| crystal | system | functional | remark | mean bond length ⟨r⟩ of the stretching bonds [Å] |
|---|---|---|---|---|
| trimethylsilylated α-cristobalite SiO2(101) (2.4 OSiMe3/nm², 2.4 OH/nm²) | band of the antisymmetric C-H stretch of CH3 bonded to Si (5 modes per cell) at the reacting site after the step O-H* + HfCl4 → O-HfCl3* + HCl, 1.6 nm² cell | DFT-PBEsol | one of several forms of this termination; the product may have lower forms | 1.102 |